LAK on r²SCAN geometries run on amorphous InGaZnO4 with a low mass density of 5.24 g cm⁻³, O atom (neighbours Ga at 1.78 Å (which has 2 O), Zn at 1.94 Å (4 O), Zn at 1.96 Å (4 O); 2.9 Å from the defect) at an O vacancy holding one H (charge 0; as H on metal; the missing O was bonded to 2 Ga and 1 Zn; nearest metals Ga at 1.7 Å, Ga at 1.8 Å, Zn at 3.1 Å, Zn at 3.4 Å and In at 3.8 Å) (remark: a learned potential made the glass; this form is never the stable one in HSE06) finished: s contribution to the local spin moment in the PAW sphere = 0.004 electrons, atomic p spin population (PAW sphere) = 0.075 electrons